First-principles data

SnTaNF4 (space group P4) / r2SCAN / computed band gap 2.08 eV
Ag₂ZnF₄ (space group I4/mmm) / HSE06 / computed band gap 2.99 eV
InAlTe2 (space group I4/mcm) / rev-vdW-DF2 / computed band gap 0.00 eV
LiLuTe₂ (space group R3̄m) / r2SCAN+rVV10 / computed band gap 1.32 eV
NaMg₂InCl₆ (space group P2₁/m) / HSE06+D3 / computed band gap 4.35 eV
CeCl2F6 (space group C2) / HSE06 / computed band gap 2.69 eV
Yb4Rh7P6 (space group Im-3m) / r2SCAN / computed band gap 0.00 eV
lutetium(III) telluride (Lu₂Te₃) (space group Fddd) / HSE06 / computed band gap 1.11 eV
Nb5B8Cl2 (space group Immm) / r2SCAN+rVV10 / computed band gap 0.00 eV
spinel magnesium indium selenide / DD-RSH-CAM with spin-orbit coupling / computed band gap 2.14 eV
Rb₇CaLu₆F₂₇ (space group Immm) / r2SCAN / computed band gap 6.17 eV
Y2GeI2 (space group R-3m) / HSE06+D3 / computed band gap 0.50 eV